First-principles data

We ran PBE on the (100) surface plane of LaOSbSe2 (No. 129) (thickness t = 8.1 Å) and found that its ionization potential is 5.0 eV.
When a V_O[0] center in C2CaK2O6 (No. 12) (33 atoms per supercell, pure elements as reference) is calculated with r2SCAN, the formation energy is 5.0 eV.
When an ultrathin sheet of rhombohedral antimony(III) telluride (No. 166) (2L) is calculated with r2SCAN+D3(BJ) (remark: doubtful), the hole mass (harmonic mean over directions) is 4.728 m_e.
We ran MACE-MPA-0 (machine-learned potential) on a V_P[0] center in filled skutterudite Fe4LaP12 (34 atoms per supercell, pure elements as reference) and found that its formation energy is 2.9 eV.